Calculated properties

- monoclinic In2BiSbS4 (space group P2/m): r2SCAN meta-GGA formation enthalpy -0.36 eV atom⁻¹
- orthorhombic In4AlP5 (space group Imm2): mBJ m_e* 0.15 mₑ
- rhombohedral CaMg3Ge8 (space group R-3m): r2SCAN meta-GGA (remark: without LO-TO splitting) maximum zone-center phonon frequency (no LO-TO splitting) 273 1/cm
- orthorhombic PdAuNiIn (space group Pmmm): DFT (PBEsol) density of states N(E) averaged over approximately E_F ± 0.2 eV 0.269 states/eV per atom, average Fermi velocity 4.211 10⁵ m/s, arithmetic mean of the Voigt and Reuss shear moduli 64.27 GPa, E_VRH 171.0 GPa, direction-averaged Drude plasma frequency 3.559 eV, ρ_0λ averaged over transport directions 24.69 10⁻¹⁶ Ω m²
- cubic Ca2MnTeO6 (space group Fm-3m): HSE12 (remark: not the ground state) net spin moment 0.50 Bohr magnetons per atom
- triclinic NaLa2TaS4O2 (space group P1): r2SCAN meta-GGA (remark: doubtful) m_e* 1.02 mₑ
- hexagonal TaVB4 (space group P6/mmm): r2SCAN meta-GGA elastic stiffness c33 479.9 GPa, elastic stiffness c44 229.1 GPa, ν_H 0.195, v_L (polycrystal) 8.259 km s⁻¹, aggregate shear-wave velocity V_S 5.083 km s⁻¹, Debye temperature Θ_D from the average sound velocity 819.1 K
- NaCaAsO4 (space group I-4): r2SCAN meta-GGA (remark: without LO-TO splitting) maximum zone-center phonon frequency (no LO-TO splitting) 832 1/cm
- tetragonal In2SnS (space group I-42d), +2.25% uniaxial strain along [110], other dimensions held: mBEEF E(ε) − E(0) 3.376 meV/atom, stress along the uniaxial loading direction (positive for tension) 1.440 GPa
- tetragonal ScZrRuCo (space group P4mm), +2.4% biaxial strain in the (100) plane, other dimensions held: DFT (PBEsol) (remark: without LO-TO splitting) maximum zone-center phonon frequency (no LO-TO splitting) 284 1/cm
- orthorhombic BeZn4Se3Te2 (space group Imm2): DFT (PBEsol) average volume per atom 23.3 A^3/atom
- triclinic PdSe2Br2Cl4 (space group P-1): r2SCAN+D3(BJ) direction-averaged hole mass m_h (harmonic mean) 1.563 mₑ